{"compound": "HCO adsorbed on Ru(10-15) precovered with 0.6 cymene per nm²", "system": "1.69 nm² cell, cymene: p-cymene", "method": "r²SCAN+rVV10//rev-vdW-DF2", "remark": "the same calculation in rev-vdW-DF2 missed its lab check on clean surfaces; the search may have missed a lower arrangement of the layer; the clean surface's cell may differ in width", "change in adsorption energy from the clean surface (positive if weaker) [eV]": 0.00}
{"compound": "oxygen adatom on oxygen-precovered molybdenum (110) (11.4 × 10¹⁴ preadsorbed atoms/cm²)", "system": "1.75 nm² cell", "method": "r²SCAN+rVV10//rev-vdW-DF2", "remark": "the same calculation in rev-vdW-DF2 missed its lab check on clean surfaces; the layer rearranges into a lower form than its reference; the clean surface's cell may differ in width", "change in adsorption energy from the clean surface (positive if weaker) [eV]": 0.80}